DFT results

* OsSbSe (P21/c): a photodiode's simulation (drift-diffusion, with HSE06's gap and AMSET on r2SCAN's bands) efficiency-bandwidth product 0.00 GHz, quantum efficiency under 780 nm illumination 0.00 %
* Mn3OF5 (Cmmm), temperature: 300: Boltzmann equation in r2SCAN mean relative phonon linewidth at 300 K (BTE, r2SCAN) 3.15 %, wave-like tunneling fraction of the lattice thermal conductivity at 300 K from the Boltzmann transport equation with r2SCAN 13.32 %
* IrHf6Sb2 (P-62m): the Boltzmann equation for a metal (r2SCAN, scaled by Ziman's formula, with PBEsol's spin-orbit correction) electrical resistivity due to phonon scattering at 77 K in the Ziman approximation, using r2SCAN with any correction for spin-orbit interaction 10.62 μΩ-cm
* Ga2InN3 (Cmc21): HSE theoretical minimum direct band gap 2.19 eV, theoretical energy gap including spin-orbit interaction 2.19 eV, density ρ 6.52 g/cm³, ΔE vs. competing phases 38 meV/atom
* PbBAsO5 (P31): HSE theoretical minimum direct band gap 5.55 eV, theoretical energy gap including spin-orbit interaction 4.96 eV, density ρ 5.99 g/cm³, ΔE vs. competing phases -2 meV/atom [experimental value: PbBAsO5 (phase not stated): density = 6.098 g/cm³ (single crystal, X-ray density)]
* In3Sc5Li (P63/mcm), gap: HSE06, wavelength: 248, period: 100, width: 30, height: 150: an index that was given by hand (remark: with an index that was given by hand) WGP extinction ratio at 248 nm 25.2 dB, wire-grid transmission for the passed polarisation at 248 nm 46 %, film n at 248 nm 1.71, extinction coefficient k of the film at 248 nm 2.27
* Nb2TiC3 (C2/m): GGA-PBEsol modulus of elasticity in shear 214 GPa, modulus of elasticity 519 GPa
* RuMnSr2O6 (I4/m): PBEsol+DMFT at 600 K (remark: sensitive to the assumed scattering) thermoelectric power factor S²σ of the paramagnetic phase at 600 K from DMFT 3.4 μW/(cm K²)
* MnCaNaO4 (Cmcm): r2SCAN+U with independent particles and r2SCAN+U's gap, at long wavelengths static birefringence Δn (IPA) 0.080, long-wavelength refractive index (IPA) 2.03
* Cu2AsS4 (I-42m): r2SCAN+rVV10, from the optical spectrum intraband plasma energy ħω_p 2.53 eV
* Rh2Er5O12 (C2/m): Boltzmann equation in r2SCAN wave-like tunneling fraction of the lattice thermal conductivity at 300 K from the Boltzmann transport equation with r2SCAN 3.91 %, mean relative phonon linewidth at 300 K (BTE, r2SCAN) 1.46 %
* InSiS3 (R-3), temperature: 300: r2SCAN+rVV10 Γ_4ph/Γ_total of heat-carrying phonons at 300 K (r2SCAN, BTE) 6.3 %, phonon mean-free-path at a normalised accumulated thermal conductivity of 0.5 at 300 K (Peierls–Boltzmann equation, r²SCAN) 78.2 nm
* Fe17Tm2C3 (R-3m), (10-14) slab: r²SCAN surface energy 2.40 J/m2
* TiGeSi (Cmcm): r²SCAN product λ⟨ω²⟩ of EPC constant and mean square phonon frequency in r2SCAN, with any SOC correction 183 meV², logarithmic moment ω_log of the Eliashberg spectral function at the r2SCAN level, after any spin-orbit correction 27.2 meV
* Pd16B3 (C2/c): r²SCAN magnetic moment 0.00 Bohr magnetons per atom
* Cd2GeO4 (P4322): r²SCAN κ_ph,a (300 K, r2SCAN BTE) 6.30 W/mK, BTE-calculated b-direction phonon thermal conductivity κ_ph at 300 K in r2SCAN 6.30 W/mK, lattice thermal conductivity along [001] at 300 K obtained by solving the BTE with r2SCAN force constants 6.39 W/mK, phonon mean-free-path at a normalised accumulated thermal conductivity of 0.5 at 300 K (Peierls–Boltzmann equation, r²SCAN) 121.1 nm, Tr(κ_L)/3 of the isotopically pure material at 300 K (BTE, r2SCAN functional) 6.40 W/mK, Γ_4ph/Γ_total of heat-carrying phonons at 300 K (r2SCAN, BTE) 4.1 %